rhombohedral B4N2PAs (R3m) was studied in HSE, where its volume equals 9.1 Å³ per atom.